{"formula": "CdCo2P2", "sg": "I4/mmm, no. 139", "xc": "r2SCAN+rVV10", "formation energy per atom [eV/atom]": -0.28}
{"formula": "PdGaSn", "sg": "F-43m, no. 216", "xc": "LDA", "formation energy per atom [eV/atom]": -0.40}
{"formula": "Ti2Au3", "sg": "C2/m", "xc": "HSE06", "remark": "doubtful", "formation energy per atom [eV/atom]": -0.37}
{"formula": "Ga4AlP5", "sg": "Imm2", "xc": "r2SCAN+D3(BJ)", "formation energy per atom [eV/atom]": -0.56}